Computed values

At the r²SCAN level, Ca4Co2N4NiPt (space group Fmmm, no. 69) shows an avg. distance from Pt to its 2 NNs of 1.923 Å.